1. Ni2Fe2Co2Pd (space group Pm): DFT-HSE06 (remark: doubtful: it includes the strain energy of another functional's geometry) mixing energy relative to Ni₂Fe₂Co₃ and Ni₂Fe₂Pd₃ in the R3m structure -19.25 meV per atom